DFT results

Calculations on Cu$_{3}$W$_{2}$Zn (P4/mmm) with PET-OMat-S (machine-learned potential) yield a formation energy from the elements of 0.2 eV per atom.
Calculations on CCaO$_{3}$ (C2/m) with r²SCAN yield a formation energy from the elements of -2.4 eV per atom. In the lab, CCaO3 (trigonal, R-3c) shows a formation enthalpy of -1207 kJ/mol.
Calculations on CdPSb (C2) with PBEsol yield a formation energy from the elements of 0.0 eV per atom.
With r²SCAN, we obtain for Ba$_{3}$HgN$_{2}$O (P4/mmm) a formation energy from the elements of -1.1 eV per atom.
With HSE06, we obtain for AuBr$_{2}$Rb$_{3}$ (Immm) a formation energy from the elements of -1.4 eV per atom.
With LDA, we obtain for AgBa$_{2}$O$_{4}$Sc (P4/mmm) a formation energy from the elements of -2.8 eV per atom.
With PBEsol, we obtain for CaPtSn (P4/nmm) a formation energy from the elements of -0.8 eV per atom.
With WC, we obtain for Al$_{2}$MgTe$_{4}$ (I422) (remark: doubtful: it includes the strain energy of another functional's geometry) a formation energy from the elements of -0.4 eV per atom.
Calculations on AgH$_{3}$K (I4/mmm) with PBEsol yield a formation energy from the elements of 0.0 eV per atom.
With optB88-vdW, we obtain for Ge$_{7}$Si (Pmm2) (remark: doubtful: it includes the strain energy of another functional's geometry) a formation energy from the elements of 0.0 eV per atom.
Calculations on AlNbO$_{4}$ (P2/c) with LDA yield a formation energy from the elements of -3.2 eV per atom.
Calculations on CaF$_{6}$HgZn (Imm2) with PBEsol yield a formation energy from the elements of -2.5 eV per atom.